near-interfacial V_O defect with one Cl atom added, a-SiO2 on a-InGaZnO4, depth in a-InGaZnO4 = 2.2 Å, relative to interface 1 by HSE06 (remark: one site in one model; not checked against measurements) → binding energy (positive if bound) relative to a free Cl atom (charge +1 before and after) 4.40 eV, binding energy (positive if bound) relative to a free Cl atom (Fermi level at the CBM of amorphous InGaZnO4) 3.65 eV
an O vacancy with added Cl near the interface of amorphous HfO2 on amorphous InGaZn4O7, 0.6 Å into the amorphous InGaZn4O7 from interface 1 by HSE06 (remark: one site in one model; a nearby site is lower; a lower state of another sort isn't counted; includes a wider rearrangement of the stack; a lower structure may be missing; not checked against measurements) → binding energy (positive if bound) relative to a free Cl atom (Fermi level at the VBM of amorphous InGaZn4O7) 0.40 eV, binding energy (positive if bound) relative to a free Cl atom (Fermi level at mid-gap of amorphous InGaZn4O7) 1.64 eV, binding energy (positive if bound) relative to a free Cl atom (Fermi level at the CBM of amorphous InGaZn4O7) 2.87 eV
an As dangling bond (backed by one As, one Ga and one In) with added Cl near the interface of Al2O3 on As-terminated In0.5Ga0.5As(001), 0.9 Å into the In0.5Ga0.5As from interface 1, the upper As-terminated (001) face of In0.5Ga0.5As against Al2O3 by r2SCAN (remark: one site in one model; the site was built around H, so may be tight; a lower structure may be missing; the passivant doesn't stay bonded at the defect; the defect moves or rebonds away from this site; not checked against measurements) → binding energy (positive if bound) relative to a free Cl atom (charge -1 before and after) 3.22 eV, binding energy (positive if bound) relative to a free Cl atom (Fermi level at the VBM of In0.5Ga0.5As) 3.22 eV, binding energy (positive if bound) relative to a free Cl atom (Fermi level at mid-gap of In0.5Ga0.5As) 3.22 eV, binding energy (positive if bound) relative to a free Cl atom (Fermi level at the CBM of In0.5Ga0.5As) 3.26 eV
an O vacancy with added Cl near the interface of amorphous Al2O3 on bixbyite In2O3(001), 1.2 Å into the amorphous Al2O3 from interface 1 by HSE06 (remark: one site in one model; a lower structure may be missing; not checked against measurements) → binding energy (positive if bound) relative to a free Cl atom (Fermi level at the VBM of bixbyite In2O3) 0.47 eV, binding energy (positive if bound) relative to a free Cl atom (Fermi level at mid-gap of bixbyite In2O3) 1.77 eV, binding energy (positive if bound) relative to a free Cl atom (Fermi level at the CBM of bixbyite In2O3) 3.07 eV